DFT results

compound & system & theory & remark & thermodynamic threshold energy at 0 K [eV] \\
\hline
the gas-phase ion-pair formation e⁻ + Fe(C4H6)(CO)3 → Fe(C4H6)(CO)2⁻ + CO⁺ + e⁻ & ligand: butadiene & B2GP-PLYP-D3(BJ)//ωB97X-D3(BJ) & not checked against measurements; the double hybrid and the other functionals disagree; spin-contaminated & 15.52 \\
gas-phase ion-pair formation e⁻ + YCl3(NCMe) → YCl2(NCMe)⁺ + Cl⁻ + e⁻ & NCMe: acetonitrile & B2GP-PLYP-D3(BJ)//ωB97X-D3(BJ) & not checked against measurements & 7.39 \\